| Formula | Space group | Case | Method | Remark | Result |
|---|---|---|---|---|---|
| gas-phase ion-pair formation e⁻ + InPhCl2 → InCl2⁻ + Ph⁺ + e⁻ | - | - | ωB97M-V//ωB97X-D3(BJ) | not checked against measurements | reaction threshold energy from thermochemistry at 0 K 7.91 eV |
| reaction Co(EtCp)2(g) + 3 AlH(CH3)2(g) → CoAl(s) + 2 Al(CH3)3(g) + 7/2 CH2CHCCH(g) + 7/2 H2(g) | - | - | r2SCAN+rVV10//rev-vdW-DF2 | this method missed its lab check, putting depositions too far uphill | electronic contribution to the reaction energy 7.81 eV; thermodynamic driving force as ΔG of reaction at 200 °C, each gas at 1 bar 3.45 eV; thermodynamic driving force as ΔG of reaction at 300 °C, each gas at 1 bar 2.68 eV; thermodynamic driving force as ΔG of reaction at 400 °C, each gas at 1 bar 1.90 eV |
| gaseous PtOBr2 | - | name: dibromooxoplatinum | ωB97X-D3(BJ) | a ground state's spin is unsure | Hirshfeld charge on Pt 0.49 e; Hirshfeld charge on O -0.13 e; per-atom Br Hirshfeld charge -0.18 e; Hirshfeld N_α − N_β for the Pt atom 0.80; Hirshfeld N_α − N_β for the O atom 0.97; spin population (Hirshfeld) of each bromine atom 0.11 |
| bare Cu(111) | - | reaction Hf(NMe2)4 → Hf(NMe2)3* + NMe2* (Hf(NMe2)4 = tetrakis(dimethylamido)hafnium) at a full inhibitor layer of thiophene (bound by thiophene → C4H3S* + ½ H2; 4.7 per nm²), less one molecule per cell,, 1.48 nm² cell, gas at 10 Pa | transition-state theory on rev-vdW-DF2//r2SCAN+rVV10 | not checked against measurements; a surface atom is drawn up, over an unknown barrier; an unconfirmed saddle; the inhibitors move aside, over an unknown barrier; with estimated vibrations | log10 of the surface reaction rate constant relative to the adsorbed state, k in s⁻¹, T = 250 °C -10.3 |
| amorphous SiO2 surface with an OH density of 4.1 nm⁻² | - | reaction O-H* + Mo(cht)(CO)3 → O-Mo(CO)3(cht·H)* (Mo(cht)(CO)3 = tricarbonyl(cycloheptatriene)molybdenum) at a full inhibitor layer of acetic acid (bound by AcOH + OH* → C2H3O2* + H2O; 3.4 per nm²), at a gas pressure of 10 Pa, in a 1.45 nm² simulation cell | transition-state theory on HSE06-D3(BJ)//r2SCAN+rVV10 | not checked against measurements; one patch of a glass that a learned potential made; the slab has a lower form; with estimated vibrations | log10 of the surface reaction rate constant relative to the adsorbed state, k in s⁻¹, T = 250 °C -7.4 |
| gas-phase electron-impact dissociative ionization W(CO)2(PH3) + e⁻ → CO⁺ + W(CO)(PH3) + 2e⁻ | - | - | ωB97M-V//ωB97X-D3(BJ) | not checked against measurements | reaction threshold energy from thermochemistry at 0 K 16.74 eV |
| Si0.5Ge0.5(100)-(2×1):H (one H bonded to each dimer atom) | - | band of the bend of GeH bonded to Ge and two Si (mixed with the bend of GeH bonded to two Ge and Si; 4 modes per cell), 1.2 nm² supercell | DFT-PBEsol | not checked against measurements; one random arrangement of the alloy | infrared intensity I_⊥ (per cell, field perpendicular to the surface plane) 0.6 km/mol |
| CH2NH* → CHNH* + H* on Si/Ti-terminated Ti5Si3(0001) | - | - | rev-vdW-DF2 | not checked against measurements; the program warned about an electronic state | ΔE_r (each adsorbed species calculated separately) -1.54 eV |
| monoclinic gallium oxide | - | O-site vacancy, O site, CN = 3 (Ga), d_avg = 1.91 Å, M = 1 μB (q = +1), 0 μB (q = 0), metastable at q = 0 | DFT-HSE06 | one charge is never the lowest (negative U); the host also self-traps holes; such energies were too low in their lab check | E_em for hole capture at q = 0 (vertical, if radiative) 1.40 eV; vertical excitation energy from the VBM to the defect level, initial charge state +1 3.97 eV |
| the gas-phase dissociative ionization e⁻ + BH2(NH3) → BH(NH3) + H⁺ + 2 e⁻ | - | - | r2SCAN-D4//ωB97X-D3(BJ) | not checked against measurements; a ground state's spin is unsure | reaction threshold energy from thermochemistry at 0 K 17.80 eV |
| zinc oxide | P63mc | I_O at the inversion domain boundary with the IDB* structure on the (10-10) plane, net charge +1 e | DFT-r2SCAN | - | Bader charge of I at the site nearest the fault plane -0.42 e; nearest-neighbour distance of I at the site closest to the fault plane 2.544 angstrom; Bader charge on I in the bulk-like region far from the fault -0.40 e; nearest-neighbor distance of I far from the fault 2.564 angstrom |
| clean Mo(110) surface | - | C atom (bonded to H, 2 C and Mo, and to 2 Mo of the surface) of intact adsorbed Mo(C6H6)2, 0.89 nm⁻² coverage | PBEsol ΔSCF on r2SCAN+rVV10 geometries | its lab check passed, but had no case like this; partly dissociated, with a bond stretched by over 18%; at best metastable, as a reacted form is lower | C 1s core-level binding energy relative to E_F (calibrated against one experimental peak) 285.06 eV |
| silicon nitride wet-etch step in which aqueous H3O⁺ breaks the Si-N bond of the model cluster Si(NH2)2(OH)-NH2 by acid hydrolysis | - | 3 extra explicit H2O, [etchant] = 1 M, associative pathway | ωB97M-V/SMD//B3LYP-D4 | this method missed its lab check | reactant-complex free energy at 25 °C, referenced to the free reactants -22.6 kJ mol⁻¹; Gibbs free energy change at 25 °C from the separated reactants to transition state 1 (Si-O bond-forming step) -2.3 kJ mol⁻¹; free energy of the second transition state (3 hydrogen transfers) with respect to the isolated reactants at 25 °C -3.3 kJ mol⁻¹; Gibbs free energy change from the separated reactants to the second intermediate, an adduct, at 25 °C -83.0 kJ mol⁻¹; ΔG‡ for Si-N bond cleavage via TS3 measured from the separated reactants at 25 °C -49.5 kJ mol⁻¹; Gibbs free energy change from the separated reactants to the product complex at 25 °C -127.3 kJ mol⁻¹ |
| Al in place of one Pt atom 2.3 Å below the Pt(111) surface | - | - | r2SCAN+rVV10 on rescaled rev-vdW-DF2 geometries | the same calculation in rev-vdW-DF2 missed its lab check on pure metals | Al-for-Pt substitution energy vs. solid aluminum and platinum -3.20 eV; energy of the impurity at this site relative to the same kind of site 4.6 Å deep (negative means more stable here) -0.14 eV |
| clean TiN(100) surface | - | bis(tert-butylimido)bis(dimethylamido)molybdenum adsorbed on a full inhibitor layer of trimethoxy(propyl)silane (bound by Si(nPr)(OMe)3 → SiC5H13O2* + CH3O*; 1.7 per nm²), 1.78 nm² surface unit cell | optB88-vdW//r2SCAN+rVV10 | not checked against measurements; its electronic state is in doubt | molecular adsorption energy, E(surface + molecule) − E(surface) − E(molecule) -0.95 eV |
| dissociation of Ti(cyclo[CCHCHCHCHCH])(C6H6)* into Ti(C6H6)* and cyclo[CCHCHCHCHCH]* on the Al-terminated Al3Ti(110) surface | - | - | optB88-vdW//rev-vdW-DF2 | the same calculation in rev-vdW-DF2 missed its lab check | forward barrier E_a,fwd, referenced to the adsorbed reactant 0.10 eV |
| Ru⁺ + C2H4 + 2e⁻ product channel in the electron ionization of gas-phase Ru(C2H4) | - | - | CCSD(T)//ωB97X-D3(BJ) | not checked against measurements; an atom's spin-orbit lowering may be too small | reaction threshold energy from thermochemistry at 0 K 8.66 eV |
| clean NiSi(010) (Pnma setting, b the shortest axis) | - | etch step XeF2(g) → 2 F (each on 1 Si) + Xe (on 1 Ni) (XeF2 breaking its Xe-F bond), surface unit cell of 1.13 nm² | RPBE//r2SCAN+rVV10 | not checked against measurements; the surface is metastable, as it has a lower form | E(product) − E(separated reactants) -6.80 eV |
| an isolated pair of neutral Tc and Sn atoms | - | lowest electronic state found, spin-unrestricted | scalar-relativistic r2SCAN | - | mean-square total spin ⟨S²⟩ at a distance of 2.4 Å 4.52 |
| reaction Mo((CH3)3CNH)(NH)* → Mo((CH3)3CN)(NH)* + H* on Mo/N-terminated β-Mo2N(001) | - | - | RPBE//rev-vdW-DF2 | the barrier may be too low, as DFT didn't follow the whole path | forward barrier E_a,fwd, referenced to the adsorbed reactant 0.76 eV |
| CH3C(CH)O on the (111) surface of rhodium | - | - | rev-vdW-DF2 | - | shortest adsorbate-to-substrate C–Rh bond distance 2.07 angstrom; shortest adsorbate-to-substrate O–Rh bond distance 2.06 angstrom; C–H bond length in the adsorbate 1.10 angstrom; longest C–C bond in the adsorbed species 1.50 angstrom; C–O bond length in the adsorbate 1.27 angstrom |
| (110) 180° DW in the tetragonal phase of KNbO3 | - | under -2% biaxial strain in the plane normal to the polar axis | HSE06 on r2SCAN+rVV10 geometries | not checked against measurements | areal energy density of the domain wall 28.8 mJ/m² |
| OH-terminated a-WO3 (4.1 OH/nm²) as a model for tungsten native oxide | - | reaction O-H* + HfCl4 → O-HfCl3* + HCl at a full inhibitor layer of (dimethylamino)trimethylsilane (bound by SiMe3(NMe2) + H* → SiC3H9* + C2H7N; 2.7 per nm²), less one molecule per cell,, 1.46 nm² surface unit cell | optB88-vdW//r2SCAN+rVV10 | not checked against measurements; one patch of a glass that a learned potential made | overall reaction energy, separated reactants to separated products 0.12 eV |
| In-substituted anatase TiO2 with 2 In on the Ti sublattice and 1 vacancy on the O sublattice per 8 f.u. | - | most stable of the configurations tested, unstressed P1 structure, axes as in ideal anatase with a ≤ b, single-domain constant-strain values at 0 K | r2SCAN+rVV10 with PBEsol's Born charges and ε∞ | this method missed its lab check; the anatase cell is probably only metastable; the anatase cell is partly reconstructed | smallest eigenvalue of the static dielectric tensor 19.3; intermediate principal static dielectric constant 23.2; largest eigenvalue of the static dielectric tensor 32.5 |